Calculated properties

formula	system	theory	remark	log10 of the first-order rate constant for reaction of the adsorbed species, in s⁻¹, at 250 °C
clean TiN(100) surface	reaction Mo(CO)6 → Mo(CO)5* + CO* at a full inhibitor layer of benzotriazole (bound by benzotriazole → C6H4N3* + ½ H2; 5.0 per nm²), 1.78 nm² cell, gas at 10 Pa	transition-state theory on optB88-vdW//r²SCAN+rVV10	not checked against measurements; from a constrained structure, not a true saddle; with estimated vibrations	-63.6
amorphous SiO2 film surface with an areal OH density of 4.1/nm²	reaction O-H* + HfCl4 → O-HfCl3* + HCl at a full inhibitor layer of phenylphosphonic acid (bound by PhPO3H2 + OH* → PC6H6O3* + H2O; 3.4 per nm²), less one molecule per cell,, 1.45 nm² cell, gas at 10 Pa	transition-state theory on ωB97M-V//r²SCAN+rVV10	not checked against measurements; one patch of a glass that a learned potential made; the slab has a lower form; with estimated vibrations	-0.4